Computed values

DFT (r2SCAN) run on Al2MoO6 in P42/mnm, (100) surface, ending in 3 O over Al2Mo, from the bulk band edges finished: E_vac − E_VBM = 8.17 eV
DFT (r2SCAN) run on titanium cobalt arsenide TiCoAs in Pnma, selenium dissolved at low concentration (remark: it replaces As; with a chemical potential of -1.48 eV for the replaced atom) finished: solution energy E_sol (elemental solute reference) = -0.84 eV
DFT (r2SCAN) run on MgNbPd6 intermetallic in P4/mmm, (100) surface plane, terminated by 4 Pd, with MgNbPd2 beneath finished: vacuum work function = 4.71 eV
r²SCAN+rVV10 with HSE06 band edges run on stibnite Sb2S3 in Pnma, Sb on S's site, site 4c at 0.38 0.25 0.56 finished: 300 K emission peak width (FWHM) for capture of a CBM electron by the 0 charge state = 0.34 eV
r²SCAN+rVV10 with HSE06 band edges run on chalcopyrite AgGaSe2 in I-42d, Ag vacancy, in the growth that favours it most finished: defect formation energy at mid-gap = -0.03 eV
r²SCAN with HSE06 band edges run on Ag2GeS3 in Cmc21, Ge on S's site, site 4a at 0 0.36 0.83 finished: number of unpaired spins in charge state 0 = 0.00, number of unpaired spins in charge state -1 = 1
r²SCAN+U run on strontium vanadium oxide SrV4O10 in P-1, Sr–V antisite pair, charge: 0 (remark: ends as another defect, in which an exchanged atom lies far from the site that it was given) finished: formation energy of a close antisite pair = 2.55 eV
r²SCAN+rVV10 with HSE06 band edges run on Li3TlTiS4 in P-43m, Mg on Li's site finished: number of unpaired spins in charge state +1 = 0.00, number of unpaired spins in charge state 0 = 1